First-principles data

| Compound | System | Functional | Remark | Result |
|---|---|---|---|---|
| zinc blende gallium(III) phosphide | O substituting for P neighboring O substituting for P, charge +2, C2v symmetry, local vibrational mode: the 5th highest of 6 found about its light atoms, shared by the defect's O and O, in a phonon gap | r2SCAN | its lab check passed, but had no case like this | isotope shift of the harmonic wavenumber (¹⁸O in place of ¹⁶O at both of the defect's O) -11.9 cm-1 |
| amorphous indium-zinc oxide (1:5 In:Zn) | Zn atom (bonded to 4 O; 3.07 Å from the defect) at interstitial H (charge +1; as a hydroxyl; nearest metals Zn at 2.3 Å, Zn at 2.4 Å, Zn at 2.5 Å, Zn at 2.6 Å and Zn at 3.1 Å) | r2SCAN | not checked against measurements; a learned potential made the glass; without the cell's charged background, about 0.2 eV higher per unit of positive charge; with the core hole its sign may differ | initial-state Zn 1s binding-energy shift (relative to its element's mean in the defect-free film) -0.06 eV; initial-state Zn 1s binding-energy shift (relative to the same atom without the defect) 0.05 eV |